the reaction Cu(P(CH3)3)(Cp)* → Cu(P(CH3)3)* + (Cp)* on Al-terminated θ-CuAl2(001) precovered with 16.4 H per nm² (A = 1.83 nm²) was studied in harmonic transition-state theory on RPBE//rev-vdW-DF2 (remark: the surface itself rearranges; the layer rearranges into a higher form than its reference, and a lower one may exist; the saddle has no imaginary mode on a rigid slab; may include a further rebuilding of the surface; may be too fast, as any rise to the separated fragments isn't counted; the reactant is unbound in this method, so this means little), where its log10 of the forward rate constant in s⁻¹ (200 °C) equals 13.0, its log10 of the forward rate constant in s⁻¹ (300 °C) equals 13.1 and its log10 of the forward rate constant in s⁻¹ (400 °C) equals 13.1. the elementary step H2O* → OH* + H* on Cl-covered Mo(321) with 7.2 preadsorbed Cl atoms per nm² (A = 1.11 nm²) was studied in harmonic transition-state theory on RPBE//rev-vdW-DF2, where its log10 of the forward rate constant in s⁻¹ (200 °C) equals 10.2, its log10 of the forward rate constant in s⁻¹ (300 °C) equals 10.6, its log10 of the forward rate constant in s⁻¹ (400 °C) equals 10.9 and its log10 of the backward rate constant in s⁻¹ (300 °C, per site at unit coverages) equals 0.7. the reaction Ir(CH2CHCH2)3* → Ir(CH2CHCH2)2(CH2CCH2)* + H* on Ir(111) precovered with 5.6 NH per nm² (1.61 nm² cell) was studied in harmonic transition-state theory on optB88-vdW//rev-vdW-DF2 (remark: the same calculation in rev-vdW-DF2 missed its lab check on clean surfaces' barriers; the layer has a lower arrangement that the search missed; the search may have missed a lower arrangement of the layer; may be too fast, as any rise to the separated fragments isn't counted), where its log10 of the forward rate constant in s⁻¹ (200 °C) equals 3.4, its log10 of the forward rate constant in s⁻¹ (300 °C) equals 5.0 and its log10 of the forward rate constant in s⁻¹ (400 °C) equals 6.1. Within harmonic transition-state theory on optB88-vdW//rev-vdW-DF2, the reaction HfCpCl3* + SiI3* → HfCpCl2* + SiClI3* on Si-terminated HfSi(210) (axes b < c < a) (remark: the same calculation in rev-vdW-DF2 missed its lab check on barriers; an adsorbate has partly split; the barrier may be too low, as DFT didn't follow the whole path) is found to have a log10 of the forward rate constant in s⁻¹ (200 °C, per site at unit coverages) of -5.6, a log10 of the forward rate constant in s⁻¹ (300 °C, per site at unit coverages) of -2.2 and a log10 of the forward rate constant in s⁻¹ (400 °C, per site at unit coverages) of 0.1. (CH3)2NNH2* → CH3N(CH2)NH2* + H* on Rh(111) precovered with 3.0 CH2CHCH2/nm² (A = 1.01 nm²) was studied in harmonic transition-state theory on rev-vdW-DF2 (remark: this method missed its lab check on clean surfaces' barriers; the barrier may be too high, as the path starts above the reactants' lowest state; the layer rearranges into a higher form than its reference, and a lower one may exist; may be too fast, as any rise to the separated fragments isn't counted), where its log10 of the forward rate constant in s⁻¹ (200 °C) equals 5.0, its log10 of the forward rate constant in s⁻¹ (300 °C) equals 6.4 and its log10 of the forward rate constant in s⁻¹ (400 °C) equals 7.5. CH3CH(CH2)NC(CH2)NCH(CH3)CH3* dissociation to CH3CH(CH3)NC(CH2)NCH(CH2)CH2* and H* on NiSi(010) with mixed Ni/Si termination (indexed with b < a < c) was studied in harmonic transition-state theory on rev-vdW-DF2 (remark: this method missed its lab check on barriers; the surface itself rearranges), where its log10 of the forward rate constant in s⁻¹ (200 °C) equals 2.8, its log10 of the forward rate constant in s⁻¹ (300 °C) equals 4.5 and its log10 of the forward rate constant in s⁻¹ (400 °C) equals 5.7. the reaction Mo((CH3)3CN)2(N(CH3)2)2* + H* → Mo((CH3)3CN)2(N(CH3)2)* + HN(CH3)2* on Si-terminated Mo3Si(110) was studied in harmonic transition-state theory on RPBE//rev-vdW-DF2 (remark: a lower path, on which other bonds change too, may exist), where its log10 of the forward rate constant in s⁻¹ (200 °C, per site at unit coverages) equals 6.3, its log10 of the forward rate constant in s⁻¹ (300 °C, per site at unit coverages) equals 7.8 and its log10 of the forward rate constant in s⁻¹ (400 °C, per site at unit coverages) equals 8.8. Within harmonic transition-state theory on r2SCAN+rVV10//rev-vdW-DF2, the surface dissociation step RuF5* + * → RuF4* + F* on Al/Ru-terminated RuAl(110) (remark: the same calculation in rev-vdW-DF2 missed its lab check on barriers; the energy of spin polarization is rev-vdW-DF2's; it probably has a faster way to split; the slab's lower magnetic state isn't used; further bonds break past the saddle) is found to have a log10 of the forward rate constant in s⁻¹ (200 °C) of 12.2, a log10 of the forward rate constant in s⁻¹ (300 °C) of 12.4, a log10 of the forward rate constant in s⁻¹ (400 °C) of 12.6, a log10 of the backward rate constant in s⁻¹ (300 °C, per site at unit coverages) of 4.0 and a log10 of the reaction probability per collision from the gas (300 °C) of 0.0. the elementary step HCOOH* → COOH* + H* on the Ru(0001) surface precovered by 1.3 chd nm⁻² (1.59 nm² cell, chd: 1,3-cyclohexadiene) was studied in harmonic transition-state theory on rev-vdW-DF2 (remark: this method missed its lab check on clean surfaces' barriers; the search may have missed a lower arrangement of the layer), where its log10 of the forward rate constant in s⁻¹ (200 °C) equals 11.8, its log10 of the forward rate constant in s⁻¹ (300 °C) equals 11.9, its log10 of the forward rate constant in s⁻¹ (400 °C) equals 12.0 and its log10 of the backward rate constant in s⁻¹ (300 °C, per site at unit coverages) equals 4.4. dissociation of adsorbed SiH3N(CH3)2 into adsorbed N(CH3)2 and SiH3 on the Si-terminated (112) surface of tetragonal MoSi2 carrying 8.1 CO per nm² (A = 1.24 nm²) was studied in harmonic transition-state theory on RPBE//rev-vdW-DF2 (remark: the surface itself rearranges; the layer rearranges into a lower form than its reference; the layer has a lower arrangement that the search missed; counts from the reactant's rearranged layer; the top may be too high, as its layer is in a higher form than the reactant's; may include a further rebuilding of the surface; may be too fast, as any rise to the separated fragments isn't counted; the reactant is unbound in this method, so this means little), where its log10 of the forward rate constant in s⁻¹ (200 °C) equals -28.3, its log10 of the forward rate constant in s⁻¹ (300 °C) equals -21.6 and its log10 of the forward rate constant in s⁻¹ (400 °C) equals -16.8. the surface reaction AlHI2* → AlHI* + I* over η2-CuAl(001) (Al/Cu termination, b < c < a setting) was studied in harmonic transition-state theory on r2SCAN+rVV10//rev-vdW-DF2 (remark: the same calculation in rev-vdW-DF2 missed its lab check on barriers), where its log10 of the forward rate constant in s⁻¹ (200 °C) equals 10.2, its log10 of the forward rate constant in s⁻¹ (300 °C) equals 10.7, its log10 of the forward rate constant in s⁻¹ (400 °C) equals 11.0, its log10 of the backward rate constant in s⁻¹ (300 °C, per site at unit coverages) equals 9.6 and its log10 of the reaction probability per collision from the gas (300 °C) equals 0.0. the reaction Al(N(CH3)3)* → Al* + N(CH3)3* on Pt(111) was studied in harmonic transition-state theory on r2SCAN+rVV10//rev-vdW-DF2 (remark: the same calculation in rev-vdW-DF2 missed its lab check on barriers), where its log10 of the forward rate constant in s⁻¹ (200 °C) equals -3.5, its log10 of the forward rate constant in s⁻¹ (300 °C) equals -0.5, its log10 of the forward rate constant in s⁻¹ (400 °C) equals 1.5 and its log10 of the backward rate constant in s⁻¹ (300 °C, per site at unit coverages) equals 5.3. Within harmonic transition-state theory on rev-vdW-DF2, the reaction SiH3CH3* → SiH2CH3* + H* on Si-terminated TaSi2(10-12) precovered with 7.9 CH3 per nm² (1.53 nm² cell) (remark: this method missed its lab check on clean surfaces' barriers; the surface itself rearranges; the layer rearranges into a lower form than its reference; an adsorbed state may be short-lived; the layer has a lower arrangement that the search missed; counts from the reactant's rearranged layer; the top may be too high, as its layer is in a higher form than the reactant's; only an estimate, as no saddle converged) is found to have a log10 of the forward rate constant in s⁻¹ (200 °C) of 10.1, a log10 of the forward rate constant in s⁻¹ (300 °C) of 10.6 and a log10 of the forward rate constant in s⁻¹ (400 °C) of 10.9. Within harmonic transition-state theory on optB88-vdW//rev-vdW-DF2, the reaction Hf(N(CH3)2)3(NH)* → Hf(N(CH3)2)3N* + H* on Hf/N-terminated HfN(100) (remark: the same calculation in rev-vdW-DF2 missed its lab check on barriers) is found to have a log10 of the forward rate constant in s⁻¹ (200 °C) of -3.3, a log10 of the forward rate constant in s⁻¹ (300 °C) of -0.5, a log10 of the forward rate constant in s⁻¹ (400 °C) of 1.4 and a log10 of the backward rate constant in s⁻¹ (300 °C, per site at unit coverages) of -0.5. Within harmonic transition-state theory on rev-vdW-DF2, the surface step W(C2H5)Cl5* + H* → WCl5* + C2H6* on the (110) face of tungsten (remark: this method missed its lab check on barriers; only an estimate, as no saddle converged) is found to have a log10 of the forward rate constant in s⁻¹ (200 °C, per site at unit coverages) of 10.9, a log10 of the forward rate constant in s⁻¹ (300 °C, per site at unit coverages) of 11.1, a log10 of the forward rate constant in s⁻¹ (400 °C, per site at unit coverages) of 11.1 and a log10 of the backward rate constant in s⁻¹ (300 °C, per site at unit coverages) of -14.3. Ta(CH3)(NH2)Cl2(ads) → Ta(CH3)Cl2(ads) + NH2(ads) on ε-TaN(10-11) (N termination) was studied in harmonic transition-state theory on r2SCAN+rVV10//rev-vdW-DF2 (remark: the same calculation in rev-vdW-DF2 missed its lab check on barriers), where its log10 of the forward rate constant in s⁻¹ (200 °C) equals 5.0, its log10 of the forward rate constant in s⁻¹ (300 °C) equals 6.6, its log10 of the forward rate constant in s⁻¹ (400 °C) equals 7.7 and its log10 of the backward rate constant in s⁻¹ (300 °C, per site at unit coverages) equals 0.7. Within harmonic transition-state theory on rev-vdW-DF2, the reaction Si3H8* → SiH3SiHSiH3* + H* on Co/Si-terminated CoSi(100) precovered with 1.3 iPr-amd per nm² (1.56 nm² cell, iPr-amd: N,N'-diisopropylacetamidinate) (remark: this method missed its lab check on clean surfaces' barriers; an adsorbate has partly split; an adsorbed state may be short-lived; it may split as it lands) is found to have a log10 of the forward rate constant in s⁻¹ (200 °C) of 11.1, a log10 of the forward rate constant in s⁻¹ (300 °C) of 11.5 and a log10 of the forward rate constant in s⁻¹ (400 °C) of 11.8. Within harmonic transition-state theory on rev-vdW-DF2, the reaction Ti(C6H6)2* → Ti(cyclo[CCHCHCHCHCH])(C6H6)* + H* on Si-terminated C54-TiSi2(111) precovered with 8.8 Cl per nm² (A = 1.82 nm²) (remark: this method missed its lab check on clean surfaces' barriers; the surface itself rearranges; an adsorbed state may be short-lived; the layer has a lower arrangement that the search missed; the barrier may be far too high, as the path may not begin at the reactant's lowest pose; the layer rearranges into a higher form than its reference, and a lower one may exist; may include a further rebuilding of the surface; only an estimate, as no saddle converged; may be too fast, as any rise to the separated fragments isn't counted) is found to have a log10 of the forward rate constant in s⁻¹ (200 °C) of 3.7, a log10 of the forward rate constant in s⁻¹ (300 °C) of 5.2 and a log10 of the forward rate constant in s⁻¹ (400 °C) of 6.4. the reaction NiCp(NO)* + H* → Ni(NO)* + CpH* on Al/Ni-terminated NiAl(110) precovered with 10.7 H per nm² (0.94 nm² cell) was studied in harmonic transition-state theory on optB88-vdW//rev-vdW-DF2 (remark: the same calculation in rev-vdW-DF2 missed its lab check on clean surfaces' barriers; the layer rearranges into a higher form than its reference, and a lower one may exist; the path's real top is probably higher; the barrier may be too low, as DFT didn't follow the whole path; a lower path may have been missed; only an estimate, as no saddle converged; may be too fast, as any rise to the separated fragments isn't counted), where its log10 of the forward rate constant in s⁻¹ (200 °C, per site at unit coverages) equals -7.1, its log10 of the forward rate constant in s⁻¹ (300 °C, per site at unit coverages) equals -3.2 and its log10 of the forward rate constant in s⁻¹ (400 °C, per site at unit coverages) equals -0.4. the elementary step Co(CO)3(NO)* ⟶ Co(CO)3* + NO* on CoSi2(111) (Si termination) precovered with 2.7 N(CH3)2/nm² (A = 1.12 nm²) was studied in harmonic transition-state theory on RPBE//rev-vdW-DF2 (remark: DFT didn't follow the whole path; may be too fast, as any rise to the separated fragments isn't counted; the reactant is unbound in this method, so this means little), where its log10 of the forward rate constant in s⁻¹ (200 °C) equals 1.7, its log10 of the forward rate constant in s⁻¹ (300 °C) equals 3.4 and its log10 of the forward rate constant in s⁻¹ (400 °C) equals 4.5. the reaction Pt(CH3)2(CO)2* → Pt(CH2)(CH3)(CO)2* + H* on Si-terminated PtSi(011) (axes b < a < c) precovered with 2.5 H per nm² (A = 1.58 nm²) was studied in harmonic transition-state theory on RPBE//rev-vdW-DF2 (remark: it may split as it lands; may be too fast, as any rise to the separated fragments isn't counted), where its log10 of the forward rate constant in s⁻¹ (200 °C) equals -1.9, its log10 of the forward rate constant in s⁻¹ (300 °C) equals 0.6 and its log10 of the forward rate constant in s⁻¹ (400 °C) equals 2.4. Within harmonic transition-state theory on r2SCAN+rVV10//rev-vdW-DF2, the reaction Ti(CH3)Cl3* → TiCl3* + CH3* on Al-terminated γ-TiAl(110) precovered with 6.6 C2H5 per nm² (A = 1.37 nm²) (remark: the same calculation in rev-vdW-DF2 missed its lab check on clean surfaces' barriers; the surface itself rearranges; an adsorbed state may be short-lived; the barrier may be far too high, as the path may not begin at the reactant's lowest pose; the energy of spin polarization is rev-vdW-DF2's; the layer rearranges into a higher form than its reference, and a lower one may exist; may include a further rebuilding of the surface; the slab's lower magnetic state isn't used; may be too fast, as any rise to the separated fragments isn't counted) is found to have a log10 of the forward rate constant in s⁻¹ (200 °C) of -21.7, a log10 of the forward rate constant in s⁻¹ (300 °C) of -16.3 and a log10 of the forward rate constant in s⁻¹ (400 °C) of -12.5. Within harmonic transition-state theory on RPBE//rev-vdW-DF2, the reaction SiH2Cl2* → SiH2Cl* + Cl* on Si-terminated NbSi2(10-12) precovered with 3.9 N(CH3)2 per nm² (A = 1.53 nm²) (remark: an adsorbed state may be short-lived; it may split as it lands; the barrier may be far too high, as the path may not begin at the reactant's lowest pose; the layer rearranges into a higher form than its reference, and a lower one may exist; getting through the layer probably has a higher barrier; the saddle is mainly another motion than the bond's breaking; further bonds break past the saddle; the reactant is unbound in this method, so this means little) is found to have a log10 of the forward rate constant in s⁻¹ (200 °C) of -0.6, a log10 of the forward rate constant in s⁻¹ (300 °C) of 1.5 and a log10 of the forward rate constant in s⁻¹ (400 °C) of 3.1. the reaction Al(CH3)F* → Al(CH3)* + F* on Al-terminated Ni2Al3(10-11) was studied in harmonic transition-state theory on optB88-vdW//rev-vdW-DF2 (remark: the same calculation in rev-vdW-DF2 missed its lab check on barriers), where its log10 of the forward rate constant in s⁻¹ (200 °C) equals 9.6, its log10 of the forward rate constant in s⁻¹ (300 °C) equals 10.3, its log10 of the forward rate constant in s⁻¹ (400 °C) equals 10.7 and its log10 of the backward rate constant in s⁻¹ (300 °C, per site at unit coverages) equals 7.4.